SnNiMn (F4̄3m), (110) surface plane, 8.2 Å thick layer | r²SCAN | surface formation energy 1.30 J m-2
Ti₆CO₂ (Pnnm), (001) surface plane, 13.3 Å thick layer | r2SCAN+D3(BJ)-ATM (remark: doubtful: it includes the strain energy of another functional's geometry) | surface formation energy 2.31 J m-2
Ba₂As (Fm3̄m), (110) surface plane, 16.4 Å thick layer | vdW-DF2 (remark: doubtful: it includes the strain energy of another functional's geometry) | surface formation energy 0.38 J m-2
Bi₂MgSr₂ (Cmc2₁), (110) surface plane, 9.4 Å thick layer | r²SCAN | surface formation energy 0.75 J m-2
ZnLaPS (R3̄m), (112̄0) surface plane, 8.6 Å thick layer | HISS (remark: doubtful: it includes the strain energy of another functional's geometry) | surface formation energy 0.54 J m-2
NbHf₂TiC₄ (R3m), (112̄0) surface plane, 8.0 Å thick layer | HSEsol (remark: doubtful: it includes the strain energy of another functional's geometry) | surface formation energy 3.91 J m-2
NiAuSn4 (P21/c), (001) surface, 6.6 Å film | HSE06 (remark: doubtful: it includes the strain energy of another functional's geometry) | surface formation energy 0.37 J m-2
MoWGe₄ (P4/mmm), (110) surface plane, 11.7 Å thick layer | HSEsol (remark: doubtful: it includes the strain energy of another functional's geometry) | surface formation energy 2.25 J m-2
NbPd (P4/mmm), (101) surface, 13.8 Å film | PET-MAD-S 1.6 (machine-learned potential) | surface formation energy 2.25 J m-2
IrMg₂Si₂ (P4/mbm), (100) surface plane, 12.4 Å thick layer | r²SCAN | surface formation energy 1.73 J m-2
SnPb₂Se₃ (Cmmm), (010) surface plane, 9.1 Å thick layer | MACE-MPA-0 (machine-learned potential) | surface formation energy 0.23 J m-2
RuHf₂Si₂ (P4/mbm), (100) surface plane, 12.5 Å thick layer | HSE06 (remark: doubtful: it includes the strain energy of another functional's geometry) | surface formation energy 2.54 J m-2
Au₂NiSc₃ (P3̄m1), (101̄0) surface plane, 8.0 Å thick layer | SevenNet-0 (machine-learned potential) | surface formation energy 0.93 J m-2
AlB3N4 (R3m), (11-20) surface, 4.0 Å film | PBEsol | surface formation energy 2.08 J m-2
Pd₃Mo (R3̄m), (112̄0) surface plane, 4.1 Å thick layer | MEAM (force field) | surface formation energy 1.99 J m-2
In₂Pd₄Ti₃ (P3̄m1), (101̄0) surface plane, 11.5 Å thick layer | MACE-MPA-0 (machine-learned potential) | surface formation energy 1.42 J m-2
Hf₄C₂AsS (P6̄m2), (112̄0) surface plane, 8.4 Å thick layer | SevenNet-l3i5 (machine-learned potential) | surface formation energy 1.71 J m-2
In₃Se₄ (C2/m), (110) surface plane, 11.4 Å thick layer | HSE06 (remark: doubtful: it includes the strain energy of another functional's geometry) | surface formation energy 0.17 J m-2
CuAu (Pm3̄m), (110) surface plane, 8.6 Å thick layer | r2SCAN+SOC | surface formation energy 1.18 J m-2
LiZnPO4 (I-4), (100) surface, 9.5 Å film | HSE06 | surface formation energy 0.65 J m-2
Cu₅Ag (Amm2), (010) surface plane, 5.3 Å thick layer | HSE06 (remark: doubtful: it includes the strain energy of another functional's geometry) | surface formation energy 1.28 J m-2
TaNaN₂ (I4̄2d), (110) surface plane, 7.5 Å thick layer | r2SCAN+D3(BJ)-ATM | surface formation energy 2.14 J m-2
NiCa₂ (Cmcm), (100) surface plane, 8.3 Å thick layer | HSE06 (remark: doubtful: it includes the strain energy of another functional's geometry) | surface formation energy 0.66 J m-2
Ag2HgGeSSe3 (Cm), (010) surface, 8.3 Å film | r2SCAN+SOC (remark: doubtful: it includes the strain energy of another functional's geometry) | surface formation energy 0.30 J m-2